Simulation summary

formula  system  method  B-Br distance (bond that the reaction breaks) [Å]  B-Br Mayer bond order (bond that the reaction breaks)  Al-C distance (bond that the reaction breaks) [Å]  Al-C Mayer bond order (bond that the reaction breaks)  B-C distance (bond that the reaction forms) [Å]  B-C Mayer bond order (bond that the reaction forms)
the product complex of the gas-phase ligand exchange BBr2CH3 + Al(CH3)3 → BBr(CH3)2 + Al(CH3)2Br  singlet  ωB97X-D3(BJ)  2.19  0.69  3.92  0.00  1.57  1.30